Calculated properties

ScAgGa in P63/mmc / r2SCAN / real part of the dielectric function at 633 nm -5.7 / imaginary part of the dielectric constant at a wavelength of 633 nm 14
Sc3GeN in Pm-3m / r2SCAN / real part of the dielectric function at 633 nm -1.0 / imaginary part of the dielectric constant at a wavelength of 633 nm 7.2
Sr2Pd3Ge2 in C2/m / r2SCAN / real part of the dielectric function at 633 nm -1.2 / imaginary part of the dielectric constant at a wavelength of 633 nm 13
NdCo2Ge2 in I4/mmm / r2SCAN / real part of the dielectric function at 633 nm 3.5 / imaginary part of the dielectric constant at a wavelength of 633 nm 13
Zr8Co2Rh in C2/m / r2SCAN / real part of the dielectric function at 633 nm 0.79 / imaginary part of the dielectric constant at a wavelength of 633 nm 24
BaPtCuAl in R3m / r2SCAN / real part of the dielectric function at 633 nm -6.9 / imaginary part of the dielectric constant at a wavelength of 633 nm 9.5
Ti6RhIr in Cmmm / r2SCAN / real part of the dielectric function at 633 nm -2.8 / imaginary part of the dielectric constant at a wavelength of 633 nm 27
HfMoSn4 in I4/mcm / r2SCAN / real part of the dielectric function at 633 nm 3.1 / imaginary part of the dielectric constant at a wavelength of 633 nm 26
Sc3Pd2Zn4 in C2/m / r2SCAN / real part of the dielectric function at 633 nm -0.04 / imaginary part of the dielectric constant at a wavelength of 633 nm 15
Co3InGe2 in P6/mmm / r2SCAN / real part of the dielectric function at 633 nm 0.94 / imaginary part of the dielectric constant at a wavelength of 633 nm 16
Sr2Pt3AgIn4 in P-4m2 / r2SCAN / real part of the dielectric function at 633 nm -9.3 / imaginary part of the dielectric constant at a wavelength of 633 nm 13
Cu2Zn7 in P-31m / r2SCAN / real part of the dielectric function at 633 nm -28 / imaginary part of the dielectric constant at a wavelength of 633 nm 23
RhCu5Zn6 in Cmmm / r2SCAN / real part of the dielectric function at 633 nm -13 / imaginary part of the dielectric constant at a wavelength of 633 nm 9.4
Mg6RhZn in I4/mmm / r2SCAN / real part of the dielectric function at 633 nm -14 / imaginary part of the dielectric constant at a wavelength of 633 nm 23
TiNbS4 in C2/m / r²SCAN+rVV10 / real part of the dielectric function at 633 nm 2.8 / imaginary part of the dielectric constant at a wavelength of 633 nm 11
BaSrAu2P2 in P-3m1 / r2SCAN / real part of the dielectric function at 633 nm 12 / imaginary part of the dielectric constant at a wavelength of 633 nm 10
Ba2YSe3 in P-3m1 / r²SCAN+rVV10 / real part of the dielectric function at 633 nm 2.2 / imaginary part of the dielectric constant at a wavelength of 633 nm 0.55
PdSnBi in F-43m / r²SCAN+rVV10 / real part of the dielectric function at 633 nm -8.6 / imaginary part of the dielectric constant at a wavelength of 633 nm 17
YCu2Se3 in C2/m / r2SCAN / real part of the dielectric function at 633 nm 5.4 / imaginary part of the dielectric constant at a wavelength of 633 nm 1.4
ordered CaZnGe0.5Si0.5 in P-6m2 / r2SCAN / real part of the dielectric function at 633 nm 18 / imaginary part of the dielectric constant at a wavelength of 633 nm 25
Hf2GaTe in Cmcm / r²SCAN+rVV10 / real part of the dielectric function at 633 nm 3.4 / imaginary part of the dielectric constant at a wavelength of 633 nm 12
cerium nitride in Fm-3m / r2SCAN / real part of the dielectric function at 633 nm 6.3 / imaginary part of the dielectric constant at a wavelength of 633 nm 3.4
Zr2RhPd in Pmc21 / r2SCAN / real part of the dielectric function at 633 nm 1.6 / imaginary part of the dielectric constant at a wavelength of 633 nm 20
BaNi2Bi2 in I4/mmm / r2SCAN / real part of the dielectric function at 633 nm -0.91 / imaginary part of the dielectric constant at a wavelength of 633 nm 11
CaCo3Si2 in P6/mmm / r2SCAN / real part of the dielectric function at 633 nm -5.2 / imaginary part of the dielectric constant at a wavelength of 633 nm 13
La2NbIr3Ge4 in P-4m2 / r2SCAN / real part of the dielectric function at 633 nm 0.80 / imaginary part of the dielectric constant at a wavelength of 633 nm 16
La4Pd3Ga in Pmm2 / r2SCAN / real part of the dielectric function at 633 nm -2.5 / imaginary part of the dielectric constant at a wavelength of 633 nm 15
ordered LiAg2In0.5Ga0.5 in P4/mmm / r2SCAN / real part of the dielectric function at 633 nm -14 / imaginary part of the dielectric constant at a wavelength of 633 nm 2.6
Sr2BiTe in Cmcm / r²SCAN+rVV10 / real part of the dielectric function at 633 nm 8.0 / imaginary part of the dielectric constant at a wavelength of 633 nm 6.8
Mg2ZrRh3 in P-3m1 / r2SCAN / real part of the dielectric function at 633 nm -2.0 / imaginary part of the dielectric constant at a wavelength of 633 nm 18
Sc2HfIr in Cmcm / r2SCAN / real part of the dielectric function at 633 nm -0.68 / imaginary part of the dielectric constant at a wavelength of 633 nm 18
MgPtSi in Pnma / r2SCAN / real part of the dielectric function at 633 nm -9.0 / imaginary part of the dielectric constant at a wavelength of 633 nm 16